{"formula": "triclinic Fe4 In5 Mo6 Na1 O32", "sg": "P1", "xc": "HSE06", "strength of the strongest infrared line in HSE06 [km/mol per formula unit]": 4121, "strength per volume of all the infrared lines in HSE06 [km/mol per Å³]": 61.45, "share of the strongest infrared line in the strength of all, in HSE06 [%]": 10, "highest vibration at Γ, without the longitudinal shift, in HSE06 [cm⁻¹]": 1026}